Computed values

* tetragonal Sr₂CoFeO₆ (P4/mmm): r2SCAN mean atomic volume 11.1 Å3/atom